RuAl (Pm-3m), (301) surface, unreconstructed, vicinal to Al-ended (100), second lowest-energy edge termination in PBEsol at midway chemical potentials, whose least coordinated atom is Al with 8 neighbours, with 0.5 fewer Al atoms per period than the crystal and its terraces would have / LDA on rescaled PBEsol geometries (remark: not checked against measurements) / γ_surf (chemical potentials midway between the pure elements' limits) 2.0 J m⁻²
self-supporting (001)-cut sheet of tetragonal anatase (I41/amd) TiO₂ made up of 6 layers of cations, 6 adsorbed HF per face in a 2×2 cell (57 Å²) / LDA on r2SCAN+rVV10 geometries (remark: not checked against measurements) / γ_surf (mean of both faces, relative to the crystal and free HF at 0 K) -1.5 J m⁻² / adsorption energy per HF relative to the bare film (negative if favorable) -1.684 eV